DFT results

OH-terminated anatase TiO₂(001) (4.7 terminal OH nm⁻²), surface Ti atom (bonded to 5 O, and to O of the adsorbate; 1.6 Å below the adsorbate-free surface's top heavy atom; one of 3 alike) beside intact adsorbed Hf(OMe)4, at a coverage of 0.78/nm² by PBEsol ΔSCF on r2SCAN+rVV10 geometries (remark: its lab check passed, but had no case like this; the real surface's full reconstruction is left out; less sure for a transition metal in a compound) → Ti 2p3/2 binding energy shift relative to the substrate peak -0.11 eV